{"compound": "ZnSe (F-43m) with 6.25% of the Se atoms replaced by N (1.4×10²¹ cm⁻³)", "system": "neutral dopants in a periodic supercell, undoped r2SCAN lattice parameters, without SOC", "method": "HSE06 on r2SCAN geometries", "remark": "not checked against measurements", "E_V − E_F (undoped host with the same number of holes in jellium) [eV]": 0.238}
{"compound": "Si3Ge (P-4m2) with In on 0.521% of the Si sites (1.9×10²⁰ cm⁻³)", "system": "ordered alloy, periodic array of neutral dopants, site beside 2 Si and 2 Ge, at the undoped r2SCAN lattice, site symmetry mm2, no spin-orbit coupling", "method": "TASK on r2SCAN geometries", "remark": "not checked against measurements; another form is close in energy, and other methods may prefer it; the Fermi level is uncertain", "height of the valence-band maximum (VBM) above the Fermi energy [eV]": 0.103, "conduction band minimum relative to the Fermi level [eV]": 0.796}
{"compound": "Be-doped SiGe (F-43m, 7.3×10²⁰ cm⁻³, 3.12% of Ge sites substituted)", "system": "atomically ordered alloy, neutral dopants on a regular lattice, r2SCAN cell of the dopant-free crystal, SOC off", "method": "LAK on r2SCAN geometries", "remark": "not checked against measurements", "E_V − E_F (undoped host with the same number of holes in jellium) [eV]": 0.439}
{"compound": "AlP (F-43m) with 6.25% of the Al atoms replaced by Be (1.5×10²¹ cm⁻³)", "system": "neutral dopants in a periodic supercell, undoped r2SCAN lattice parameters, without SOC", "method": "HSE06 on r2SCAN geometries", "remark": "not checked against measurements", "E_V − E_F (undoped host with the same number of holes in jellium) [eV]": 0.219}
{"compound": "C-doped BP (F-43m, 6.7×10²⁰ cm⁻³, 1.56% of P sites substituted)", "system": "neutral dopants in a periodic supercell, undoped r2SCAN lattice parameters, without SOC", "method": "r²SCAN", "remark": "not checked against measurements", "Fermi level position below the VBM in a rigid-band model of the undoped host with the same number of holes [eV]": 0.229, "Fermi-level density of states N(E_F) for the same number of holes in rigid host bands [per eV per cm³]": 4.5e+21}
{"compound": "Si-doped AlSb (F-43m, 5.4×10²⁰ cm⁻³, 3.12% of Sb sites substituted)", "system": "neutral dopants in a periodic supercell, lattice constants fixed at the undoped r2SCAN+rVV10 values, without SOC", "method": "LAK on r2SCAN geometries", "remark": "not checked against measurements", "height of the valence-band maximum (VBM) above the Fermi energy [eV]": 0.177, "conduction band minimum relative to the Fermi level [eV]": 1.798}
{"compound": "Cd-doped AlSb (F-43m, 5.4×10²⁰ cm⁻³, 3.12% of Al sites substituted)", "system": "neutral dopants in a periodic supercell, lattice constants fixed at the undoped r2SCAN+rVV10 values, without SOC", "method": "LAK on r2SCAN geometries", "remark": "not checked against measurements", "E_V − E_F (undoped host with the same number of holes in jellium) [eV]": 0.180}
{"compound": "Ca-doped GaSb (F-43m, 5.5×10²⁰ cm⁻³, 3.12% of Ga sites substituted)", "system": "neutral dopants repeated periodically, r2SCAN-rVV10 lattice constants of the undoped host, site symmetry 3m, SOC neglected", "method": "TASK on r2SCAN geometries", "remark": "not checked against measurements; another form is close in energy, and other methods may prefer it", "height of the valence-band maximum (VBM) above the Fermi energy [eV]": 0.220, "conduction band minimum relative to the Fermi level [eV]": 1.104}
{"compound": "germanium (space group Fd-3m) substitutionally doped with beryllium to 6.8×10²⁰ atoms/cm³ (1.56 atomic percent)", "system": "non-SOC calculation, ordered array of neutral impurities, host at its undoped r2SCAN lattice constants, conduction band edge defined at L", "method": "TASK on r2SCAN geometries", "remark": "not checked against measurements", "Fermi level position below the VBM in a rigid-band model of the undoped host with the same number of holes [eV]": 0.543, "Fermi-level density of states N(E_F) for the same number of holes in rigid host bands [per eV per cm³]": 4.4e+21}
{"compound": "Ge-doped InSb (F-43m, 9.0×10²⁰ cm⁻³, 6.25% of Sb sites substituted)", "system": "neutral dopants in a periodic supercell, lattice constants fixed at the undoped r2SCAN+rVV10 values, without SOC", "method": "r²SCAN", "remark": "not checked against measurements", "E_V − E_F (undoped host with the same number of holes in jellium) [eV]": 0.305}
{"compound": "γ-InSe (R3m) with Cd on 6.25% of the In sites (1.1×10²¹ cm⁻³)", "system": "bulk layered crystal, periodic array of neutral dopants, site beside 3 Se and 1 In (in its layer's lower half, along z), at the undoped r2SCAN+rVV10 lattice, site symmetry 3m, no spin-orbit coupling", "method": "HSE06 on r2SCAN+rVV10 geometries", "remark": "not checked against measurements; another form is close in energy, and other methods may prefer it", "E_V − E_F (undoped host with the same number of holes in jellium) [eV]": 0.509}
{"compound": "ZnTe (F-43m) with 6.25% of the Te atoms replaced by P (1.1×10²¹ cm⁻³)", "system": "neutral dopants in a periodic supercell, lattice constants fixed at the undoped r2SCAN+rVV10 values, without SOC", "method": "HSE06 on r2SCAN geometries", "remark": "not checked against measurements", "E_V − E_F (undoped host with the same number of holes in jellium) [eV]": 0.260}
{"compound": "InAlP2 (P-4m2) with Mg on 3.12% of the In sites (3.4×10²⁰ cm⁻³)", "system": "ordered alloy, periodic array of neutral dopants, at the undoped r2SCAN lattice, no spin-orbit coupling", "method": "TASK on r2SCAN geometries", "remark": "not checked against measurements", "height of the valence-band maximum (VBM) above the Fermi energy [eV]": 0.144, "conduction band minimum relative to the Fermi level [eV]": 2.720}
{"compound": "BAs (F-43m) with Zn on 1.56% of the B sites (5.7×10²⁰ cm⁻³)", "system": "periodic array of neutral dopants, at the undoped r2SCAN lattice, no spin-orbit coupling", "method": "HSE06 on r2SCAN geometries", "remark": "not checked against measurements", "Fermi level position below the VBM in a rigid-band model of the undoped host with the same number of holes [eV]": 0.248, "Fermi-level density of states N(E_F) for the same number of holes in rigid host bands [per eV per cm³]": 3.6e+21}
{"compound": "cadmium-doped GaAlAs₂ (P-4m2) with [Cd_Ga] = 1.4×10²¹ cm⁻³ (12.5% of that sublattice)", "system": "atomically ordered alloy, neutral dopants on a regular lattice, r2SCAN cell of the dopant-free crystal, SOC off", "method": "TASK on r2SCAN geometries", "remark": "not checked against measurements", "E_V − E_F (undoped host with the same number of holes in jellium) [eV]": 0.294}
{"compound": "ZnTe (F-43m) with Na on 6.25% of the Zn sites (1.1×10²¹ cm⁻³)", "system": "periodic array of neutral dopants, at the undoped r2SCAN+rVV10 lattice, no spin-orbit coupling", "method": "HSE06 on r2SCAN geometries", "remark": "not checked against measurements", "Fermi level position below the VBM in a rigid-band model of the undoped host with the same number of holes [eV]": 0.255, "Fermi-level density of states N(E_F) for the same number of holes in rigid host bands [per eV per cm³]": 6.8e+21}
{"compound": "germanium (space group Fd-3m) substitutionally doped with magnesium to 6.8×10²⁰ atoms/cm³ (1.56 atomic percent)", "system": "non-SOC calculation, ordered array of neutral impurities, host at its undoped r2SCAN lattice constants, conduction band edge defined at L", "method": "HSE06 on r2SCAN geometries", "remark": "not checked against measurements; the band is ill-defined at some k-points; the Fermi level is uncertain", "height of the valence-band maximum (VBM) above the Fermi energy [eV]": 0.403, "conduction band minimum relative to the Fermi level [eV]": 0.952}
{"compound": "GaP (F-43m) with 6.25% of the Ga atoms replaced by Mg (1.5×10²¹ cm⁻³)", "system": "neutral dopants in a periodic supercell, undoped r2SCAN lattice parameters, without SOC", "method": "TASK on r2SCAN geometries", "remark": "not checked against measurements", "height of the valence-band maximum (VBM) above the Fermi energy [eV]": 0.309, "conduction band minimum relative to the Fermi level [eV]": 2.692}
{"compound": "Zn-doped AlP (F-43m, 7.6×10²⁰ cm⁻³, 3.12% of Al sites substituted)", "system": "neutral dopants in a periodic supercell, undoped r2SCAN lattice parameters, without SOC", "method": "HSE06 on r2SCAN geometries", "remark": "not checked against measurements", "height of the valence-band maximum (VBM) above the Fermi energy [eV]": 0.124, "conduction band minimum relative to the Fermi level [eV]": 2.337}
{"compound": "GaAlAs₂ (P-4m2) with a substitutional Cd concentration of 6.8×10²⁰/cm³ (6.25% of Ga lattice sites)", "system": "atomically ordered alloy, neutral dopants on a regular lattice, r2SCAN cell of the dopant-free crystal, SOC off", "method": "r²SCAN", "remark": "not checked against measurements", "E_V − E_F (undoped host with the same number of holes in jellium) [eV]": 0.185}
{"compound": "Ge-doped InSb (F-43m, 2.3×10²⁰ cm⁻³, 1.56% of Sb sites substituted)", "system": "neutral dopants in a periodic supercell, lattice constants fixed at the undoped r2SCAN+rVV10 values, without SOC", "method": "TASK on r2SCAN geometries", "remark": "not checked against measurements", "height of the valence-band maximum (VBM) above the Fermi energy [eV]": 0.133, "conduction band minimum relative to the Fermi level [eV]": 0.535}
{"compound": "Ge-doped GaP (F-43m, 3.9×10²⁰ cm⁻³, 1.56% of P sites substituted)", "system": "neutral dopants in a periodic supercell, undoped r2SCAN lattice parameters, without SOC", "method": "r²SCAN", "remark": "not checked against measurements", "Fermi level position below the VBM in a rigid-band model of the undoped host with the same number of holes [eV]": 0.137, "Fermi-level density of states N(E_F) for the same number of holes in rigid host bands [per eV per cm³]": 4.3e+21}
{"compound": "Si-doped InSb (F-43m, 2.3×10²⁰ cm⁻³, 1.56% of Sb sites substituted)", "system": "neutral dopants in a periodic supercell, lattice constants fixed at the undoped r2SCAN+rVV10 values, without SOC", "method": "r²SCAN", "remark": "not checked against measurements", "Fermi level position below the VBM in a rigid-band model of the undoped host with the same number of holes [eV]": 0.128, "Fermi-level density of states N(E_F) for the same number of holes in rigid host bands [per eV per cm³]": 2.7e+21}
{"compound": "Cd-doped GaP (F-43m, 3.9×10²⁰ cm⁻³, 1.56% of Ga sites substituted)", "system": "neutral dopants in a periodic supercell, undoped r2SCAN lattice parameters, without SOC", "method": "TASK on r2SCAN geometries", "remark": "not checked against measurements", "Fermi level position below the VBM in a rigid-band model of the undoped host with the same number of holes [eV]": 0.145, "Fermi-level density of states N(E_F) for the same number of holes in rigid host bands [per eV per cm³]": 4e+21}